First-principles data

In2Sb6Se6TeS5, 2D sheet / rev-vdW-DF2 (remark: doubtful) / ionization energy 5.43 eV
PtNiSi2 [Pmc21, #26], Pt_Ni×, 32-atom supercell, elemental reference states / AM05 (remark: doubtful: it includes the strain energy of another functional's geometry) / defect formation enthalpy ΔH_f -0.14 eV